Simulation summary

When dissociative ionization of gas-phase GaH2Cl by electron impact to give GaH2⁺ + Cl + 2e⁻ is calculated with CCSD(T)//ωB97X-D3(BJ) (remark: not checked against measurements), the thermodynamic threshold energy at 0 K is 11.56 eV.
We ran ωB97M-V//ωB97X-D3(BJ) on the gas-phase dissociative electron attachment e⁻ + BMeEt → BMe + C2H5⁻ (remark: not checked against measurements) and found that its thermodynamic threshold energy at 0 K is 3.20 eV.
We ran CCSD(T)//ωB97X-D3(BJ) on the gas-phase dissociative electron attachment e⁻ + HMe-amd → CH3NHCNCH3⁻ + CH3 (parent molecule: N,N'-dimethylacetamidine) (remark: not checked against measurements) and found that its thermodynamic threshold energy at 0 K is 2.90 eV.
When dissociative attachment of an electron to an isolated TaCl5(py) molecule to give TaCl4(py) and an atomic chlorine anion (py: pyridine) is calculated with ωB97M-V//ωB97X-D3(BJ) (remark: not checked against measurements), the thermodynamic threshold energy at 0 K is 0.03 eV.
When electron-impact ion-pair formation from gas-phase Sc(OH) giving Sc⁺ + OH⁻ is calculated with B2GP-PLYP-D3(BJ)//ωB97X-D3(BJ) (remark: not checked against measurements), the thermodynamic threshold energy at 0 K is 9.63 eV.
We ran PBE0-D3(BJ)//ωB97X-D3(BJ) on the gas-phase dissociative ionization e⁻ + CoF2(OH) → CoF2⁺ + OH + 2 e⁻ (remark: not checked against measurements) and found that its thermodynamic threshold energy at 0 K is 13.14 eV.
When the gas-phase dissociative electron attachment e⁻ + SiF3(OMe) → SiF2(OMe) + F⁻ is calculated with CCSD(T)//ωB97X-D3(BJ) (remark: not checked against measurements), the thermodynamic threshold energy at 0 K is 3.76 eV.
When the gas-phase ion-pair formation e⁻ + V(NMe2)3 → V(NMe2)2⁺ + NMe2⁻ + e⁻ is calculated with B2GP-PLYP-D3(BJ)//ωB97X-D3(BJ) (remark: not checked against measurements; spin-contaminated), the thermodynamic threshold energy at 0 K is 8.61 eV.
We ran ωB97M-V//ωB97X-D3(BJ) on the dipolar dissociation (DD) channel e⁻ + LaOCl → O⁻ + [LaCl]⁺ + e⁻ (gas phase) (remark: not checked against measurements) and found that its thermodynamic threshold energy at 0 K is 11.76 eV.
When the gas-phase dissociative electron attachment e⁻ + BFCl2 → BFCl + Cl⁻ is calculated with r²SCAN-D4//ωB97X-D3(BJ) (remark: not checked against measurements), the thermodynamic threshold energy at 0 K is 1.47 eV.
When the gas-phase dissociative electron attachment e⁻ + Ti(OtBu) → Ti + OtBu⁻ is calculated with B2GP-PLYP-D3(BJ)//ωB97X-D3(BJ) (remark: not checked against measurements; a ground state's spin is unsure; spin-contaminated), the thermodynamic threshold energy at 0 K is 2.15 eV.
We ran ωB97M-V//ωB97X-D3(BJ) on the gas-phase dissociative ionization e⁻ + SnMe2(OH)2 → SnMe(OH)2 + CH3⁺ + 2 e⁻ (remark: not checked against measurements) and found that its thermodynamic threshold energy at 0 K is 12.64 eV.